Compound; Space group; Case; Theory; Remark; Result
HBr on a GaN(10-10) slab terminated by one NH2 per top Ga atom and one H per top N atom; -; non-dissociative adsorption, θ = 1.01 nm⁻²; RPBE-D3//r²SCAN+rVV10; "not checked against measurements; at best metastable, as a reacted form is lower in r2SCAN+rVV10"; binding energy to the surface (negative if bound) -0.27 eV
lanthanum-doped ZrO2, antipolar orthorhombic phase (Pbca), 6.25% of cation sites doped, 1.56% of oxygen sites vacant as compensation; -; in-plane cell vectors of the polar phase's (111) plane scaled by 0% biaxial strain, own orientation of lowest energy, one special quasi-random Zr30La2O63 cell; PBEsol; not checked against measurements; calculated Eg (counting any defect levels) 3.51 eV
one sulfur atom introduced into the amorphous Ta36Si14N50 structure; -; in one cell, at the most stable site, with nearby atoms Ta 2.42, Ta 2.44, Ta 2.47, Ta 2.51, N 2.72, N 2.75, Si 2.76 Å away; r2SCAN; "a most stable site has a host atom moved to another place, and a lower one may have been missed; a learned potential made the glass"; "vibration frequency of the softest of the three sulfur modes in a static host 311 cm⁻¹; middle of the three S normal-mode frequencies in a rigid host 365 cm⁻¹; vibration frequency of the stiffest of the three sulfur modes in a static host 454 cm⁻¹"
α-cristobalite SiO2(101) with 4.9 NH2 per nm²; -; "etch step (*O)2SiF2 + HF(g) → (*O)SiF3 + *OH (HF breaking the Si-O back bond, with a neighbouring group of the surface as the proton's relay; once the site has reacted with 1 HF), 1.63 nm² supercell"; r²SCAN+rVV10; "this method missed its lab check on barriers; the surface is metastable, as it has a lower form"; "activation energy from the adsorbed state 0.68 eV; E(TS) − E(separated reactants) 0.01 eV; reverse activation barrier 0.51 eV"
monoclinic zirconium(IV) oxide; P21/c, no. 14; gallium–germanium defect pair (Ga_{Zr}–Ge_{Zr}), q = -3; r2SCAN; such values missed their lab check; initial-state chemical shift of the oxygen 1s binding energy for one atom 4.4 Å from the centre of the defect, referenced to the perfect lattice -0.87 eV
cleavage of the Si–N bond by aqueous H2F3⁻ in the Si(CH3)3-NHSiH3 cluster model of SiCN; -; 1 M etchant, +3 explicit H2O, direct reaction, no adduct formed; r²SCAN-D4/SMD//B3LYP-D4; this method missed its lab check; "ΔG(separated reactants → reactant complex) at 25 °C 13.8 kJ mol⁻¹; transition-state free energy relative to infinitely separated reactants at 25 °C (Si–F bond forms as Si–N bond breaks, with H transfer) 54.2 kJ mol⁻¹; ΔG of the product complex vs. separated reactants (25 °C) -14.2 kJ mol⁻¹"
zircon (ZrSiO4); -; nitrogen–nitrogen defect pair (N_{O}–N_{O}), +1 charge state, S = 1/2, symmetry close to C1; r²SCAN on HSE06 geometries; a lower, rearranged state exists; "total nitrogen spin population 0.82 electrons; total oxygen spin population 0.10 electrons; total silicon spin population 0.04 electrons; total zirconium spin population 0.04 electrons"
isolated slab with 6 metal-atom layers built from bulk antipolar Pbca HfO2 in the (001) orientation; -; orientation indexed to a 10.0 × 5.2 × 5.0 Å cell, clean slab, 1 substitutional Ti at Hf sites in each 52 Å² lateral cell, dopants in cation layer 1 from the surface; r²SCAN on r²SCAN+rVV10 geometries; the same calculation in r2SCAN+rVV10 missed its lab check; energy change on moving Ti from the slab centre to this site (negative if favourable) -1.047 eV per Ti